First-principles data

When HfNb2Fe9 [R-3m] is calculated with r²SCAN, the quadrupole coupling size (Nb) is 16.4 MHz and the highest NQR line (Nb) is 2.73 MHz. When Mg3Al2Si3O12 [Ia-3d] is calculated with r²SCAN, the quadrupole coupling size (Al) is 0.988 MHz, the highest NQR line (Al) is 0.296 MHz, the field gradient Vzz (Si) is -1.96 ×10²¹ V/m², the field gradient's asymmetry (Si) is 0.00, the field gradient Vzz (O) is 5.63 ×10²¹ V/m² and the field gradient's asymmetry (O) is 0.35. When Y4SnC2S [P-6m2] is calculated with r²SCAN, the quadrupole coupling size (S) is 3.07 MHz and the highest NQR line (S) is 1.54 MHz. When Li2GeBr4 [Fdd2] is calculated with r2SCAN+rVV10, the quadrupole coupling size (Ge) is 2.51 MHz and the highest NQR line (Ge) is 0.400 MHz. We ran r²SCAN on AgCd3Zr3F20 [P63/m] and found that its quadrupole coupling size (Zr) is 13.9 MHz and its highest NQR line (Zr) is 4.12 MHz. When Pd8GeBi2 [Immm] is calculated with r²SCAN, the quadrupole coupling size (Bi) is 229 MHz and the highest NQR line (Bi) is 37.8 MHz. We ran r2SCAN+rVV10 on SbBrO2F6 [P2/c] and found that its quadrupole coupling size (Br) is 228 MHz, its highest NQR line (Br) is 117 MHz, its field gradient Vzz (O) is -17.7 ×10²¹ V/m², its field gradient's asymmetry (O) is 0.45, its quadrupole coupling size (O) is 11.0 MHz and its highest NQR line (O) is 3.17 MHz. We ran r²SCAN on RbPtIrO6 [P312] and found that its quadrupole coupling size (O) is 5.33 MHz and its highest NQR line (O) is 1.52 MHz. When Rb2BaCdF6 [P21/c] is calculated with r²SCAN, the quadrupole coupling size (Ba) is 16.7 MHz, the highest NQR line (Ba) is 8.50 MHz, the field gradient Vzz (Cd) is 1.04 ×10²¹ V/m² and the field gradient's asymmetry (Cd) is 0.46. We ran r2SCAN+rVV10 on Rb3ICl2 [P-3m1] and found that its quadrupole coupling size (Cl) is 1.09 MHz and its highest NQR line (Cl) is 0.544 MHz. We ran r2SCAN+rVV10 on Ba2BeAs2 [Ibam] and found that its quadrupole coupling size (Be) is 0.023 MHz, its highest NQR line (Be) is 0.012 MHz, its field gradient Vzz (As) is -5.32 ×10²¹ V/m², its field gradient's asymmetry (As) is 0.46, its quadrupole coupling size (As) is 40.0 MHz and its highest NQR line (As) is 20.7 MHz. When LiTlRuCl6 [P312] is calculated with r2SCAN+rVV10, the quadrupole coupling size (Cl) is 34.5 MHz and the highest NQR line (Cl) is 17.5 MHz. When K2CaZrSe4 [P2/m] is calculated with r2SCAN+rVV10, the quadrupole coupling size (Zr) is 27.6 MHz and the highest NQR line (Zr) is 8.23 MHz. When ScMgGa2 [Cmcm] is calculated with r²SCAN, the quadrupole coupling size (Mg) is 5.05 MHz, the highest NQR line (Mg) is 1.51 MHz, the field gradient Vzz (Ga) is 5.32 ×10²¹ V/m², the field gradient's asymmetry (Ga) is 0.10, the quadrupole coupling size (Ga) is 22.0 MHz and the highest NQR line (Ga) is 11.0 MHz. We ran r²SCAN on Ni3InGe2 [P6/mmm] and found that its quadrupole coupling size (In) is 725 MHz, its highest NQR line (In) is 121 MHz, its field gradient Vzz (Ge) is -14.9 ×10²¹ V/m², its field gradient's asymmetry (Ge) is 0.00, its quadrupole coupling size (Ge) is 70.4 MHz and its highest NQR line (Ge) is 11.7 MHz. When MnVO4·H2O [C2/c] is calculated with r2SCAN+U, the quadrupole coupling size (V) is 2.07 MHz, the highest NQR line (V) is 0.417 MHz, the field gradient Vzz (H) is 3.30 ×10²¹ V/m², the field gradient's asymmetry (H) is 0.09, the quadrupole coupling size (H) is 0.228 MHz and the highest NQR line (H) is 0.176 MHz. We ran r²SCAN on Sc4Pd2ZnAl [R-3m] and found that its quadrupole coupling size (Zn) is 2.86 MHz, its highest NQR line (Zn) is 0.859 MHz, its field gradient Vzz (Al) is -0.38 ×10²¹ V/m², its field gradient's asymmetry (Al) is 0.00, its quadrupole coupling size (Al) is 1.34 MHz and its highest NQR line (Al) is 0.403 MHz. When Zr2PtGa2 [P4/mbm] is calculated with r²SCAN, the quadrupole coupling size (Ga) is 12.9 MHz and the highest NQR line (Ga) is 7.23 MHz. We ran r²SCAN on MgHfNi2Bi2 [I-42d] and found that its quadrupole coupling size (Hf) is 88.6 MHz, its highest NQR line (Hf) is 19.0 MHz, its field gradient Vzz (Ni) is 2.77 ×10²¹ V/m², its field gradient's asymmetry (Ni) is 0.52, its quadrupole coupling size (Ni) is 10.8 MHz and its highest NQR line (Ni) is 5.66 MHz. When NbPd2Pt4 [C2/m] is calculated with r²SCAN, the quadrupole coupling size (Pd) is 62.7 MHz and the highest NQR line (Pd) is 16.8 MHz. When minrecordite CaZn(CO3)2 is calculated with r²SCAN, the quadrupole coupling size (Zn) is 1.57 MHz, the highest NQR line (Zn) is 0.472 MHz, the field gradient Vzz (C) is 3.02 ×10²¹ V/m², the field gradient's asymmetry (C) is 0.00, the field gradient Vzz (O) is 12.3 ×10²¹ V/m² and the field gradient's asymmetry (O) is 0.95. We ran r²SCAN on barium magnesium fluoride [Cmc21] and found that its quadrupole coupling size (Mg) is 5.78 MHz and its highest NQR line (Mg) is 1.67 MHz. We ran r²SCAN on CuScSnTeSe2 [Cmcm] and found that its quadrupole coupling size (Sc) is 6.50 MHz, its highest NQR line (Sc) is 1.39 MHz, its field gradient Vzz (Sn) is 4.41 ×10²¹ V/m², its field gradient's asymmetry (Sn) is 0.20, its field gradient Vzz (Te) is 14.0 ×10²¹ V/m² and its field gradient's asymmetry (Te) is 0.77. When C12H10Cl2NNaO5 [P-1] is calculated with r2SCAN+rVV10, the quadrupole coupling size (N) is 1.11 MHz and the highest NQR line (N) is 0.847 MHz. When matlockite-type barium fluoroiodide is calculated with r2SCAN+rVV10, the quadrupole coupling size (I) is 9.97 MHz, the highest NQR line (I) is 2.99 MHz, the field gradient Vzz (F) is -0.96 ×10²¹ V/m² and the field gradient's asymmetry (F) is 0.00. We ran r²SCAN on BaSrPdO3 [Imm2] and found that its quadrupole coupling size (Sr) is 25.9 MHz and its highest NQR line (Sr) is 4.12 MHz. When CuMnSeS [R3m] is calculated with r²SCAN, the quadrupole coupling size (Mn) is 12.4 MHz, the highest NQR line (Mn) is 3.71 MHz, the field gradient Vzz (Se) is -6.61 ×10²¹ V/m², the field gradient's asymmetry (Se) is 0.11, the field gradient Vzz (S) is 2.35 ×10²¹ V/m² and the field gradient's asymmetry (S) is 0.34. When CuGa(SO4)2 [C2/m] is calculated with r²SCAN, the quadrupole coupling size (Ga) is 4.62 MHz, the highest NQR line (Ga) is 2.34 MHz, the field gradient Vzz (S) is -1.88 ×10²¹ V/m², the field gradient's asymmetry (S) is 0.83, the quadrupole coupling size (S) is 3.16 MHz and the highest NQR line (S) is 1.75 MHz. We ran r2SCAN+rVV10 on Ba2ZnBiSb [Cmc21] and found that its quadrupole coupling size (Bi) is 413 MHz, its highest NQR line (Bi) is 65.5 MHz, its field gradient Vzz (Sb) is -22.5 ×10²¹ V/m², its field gradient's asymmetry (Sb) is 0.97, its quadrupole coupling size (Sb) is 296 MHz and its highest NQR line (Sb) is 78.7 MHz. We ran r2SCAN+rVV10 on Fr3BAsP [Cc] and found that its quadrupole coupling size (As) is 15.1 MHz, its highest NQR line (As) is 8.39 MHz, its field gradient Vzz (P) is -2.85 ×10²¹ V/m² and its field gradient's asymmetry (P) is 0.21. We ran r²SCAN on Ni14CuAl [Amm2] and found that its quadrupole coupling size (Al) is 1.86 MHz and its highest NQR line (Al) is 0.556 MHz. When Sr3EuIrO6 [R-3c] is calculated with r²SCAN, the quadrupole coupling size (O) is 5.44 MHz and the highest NQR line (O) is 1.62 MHz.